Calculations on a (100)-oriented surface of CdHg₂SeTe₂ (Imm2) (11.3 Å film) with HISS+SOC yield a calculated lowest direct bandgap of 1.264 eV. Calculations on a 2D sheet of CdZn₂Se₃ (P2₁/m) (1 layer) with r²SCAN+D4 yield an ionization potential (IP) of 6.27 eV. With DFT-r2SCAN, we obtain for a (010)-oriented surface of Zr₂Ti₂C₃ (C2/m) (6.5 Å film) an average DOS within approximately ±0.2 eV of the Fermi level of 0.608 states/eV per atom. With DFT (LDA), we obtain for MnPd₂Pt₂Zn₃ (Pmmm) an average DOS within approximately ±0.4 eV of the Fermi level of 0.305 states/eV per atom, a spin polarization near E_F of -15.48 % and a maximum local spin moment of 3.751 Bohr magnetons. Calculations on Ga incorporated on the Si sublattice (next to 6 Ti and 3 Zr) in ZrTiSi (P31m) (1 in 9) with PET-OMat-S (machine-learned potential) yield an energy of substitution of 1.20 eV. Calculations on RhSb3S8 (R-3m) with HSE06+D3(BJ) yield an average DOS within approximately ±0.4 eV of the Fermi level of 0.332 states/eV per atom. With DFT-PBEsol, we obtain for Ru substituting for Sc in thortveitite (Sc2Si2O7) (C2/m) (1 in 8) an energy of substitution of 8.84 eV. Calculations on Si incorporated on the Bi sublattice in anti-K2NiF4-type Ca₄Bi₂O (1 in 10) with DFT-HSE06 yield a calculated largest eigenvalue gap in the neighborhood of the Fermi level of 1.323 eV and a calculated gap between the highest occupied and lowest unoccupied levels of 0.000 eV. With DFT-HSE06, we obtain for Pb substituting for In in Cu6InO8 (Fm-3m) (1 in 4) an average DOS within approximately ±0.4 eV of the Fermi level of 0.320 states/eV per atom. Calculations on a neutral Ga vacancy in EuGaGe (P63/mmc) (36-atom cell) with DFT-r2SCAN yield a spin polarization near E_F of 86.53 %, a total spin magnetic moment of the cell of 83.77 Bohr magnetons and a maximum local spin moment of 6.867 Bohr magnetons. With DFT-PBEsol, we obtain for La2ScTe2S2 (I4/mmm) an average DOS within approximately ±0.2 eV of the Fermi level of 0.603 states/eV per atom. With DFT-r2SCAN, we obtain for Mn₃Cr₂Fe₃Co₃Si₅ (R3m) (remark: doubtful) a ρ of 7.066 g/cc, a mean distance to the closest neighbouring atom of 2.396 angstrom, a length of lattice vector a of 7.920 angstrom, a length of lattice vector c of 9.780 angstrom, an average nearest-neighbor distance around Cr (CN = 14) of 2.593 angstrom and an average nearest-neighbor distance around Co (CN = 14) of 2.593 angstrom.